{"compound": "amorphous mixed oxide of indium, gallium and zinc in the atomic proportions 3:2:1", "system": "Zn atom (bonded to 4 O; 4.00 Å from the defect) at an O vacancy holding one H (charge +1; as H on metal; the missing O was bonded to 2 In, 1 Ga and 1 Zn; nearest metals Ga at 1.8 Å, Zn at 2.1 Å, In at 2.2 Å, In at 2.5 Å and In at 3.4 Å)", "method": "LAK on r2SCAN geometries", "remark": "such values missed their lab check; a learned potential made the glass", "C_Q(⁶⁷Zn) [MHz]": 22.1}
{"compound": "Zr-doped α-Ga2O3 (space group R-3c), 1.56% Zr on the Ga sublattice, 6.5×10²⁰ cm⁻³", "system": "periodically doped with neutral impurities, r2SCAN cell parameters from before doping, excluding SOC", "method": "TASK on r2SCAN geometries", "remark": "the same calculation in HSE06 missed its lab check", "computed band-gap change ΔE_g for jellium electron doping of the pure host to the same carrier concentration [eV]": -0.018, "Drude effective mass of the pure host with as many conduction electrons on a homogeneous positive background [m0]": 0.387, "unscreened free-carrier plasma energy of the undoped crystal with as many electrons and a uniform neutralising background [eV]": 1.52}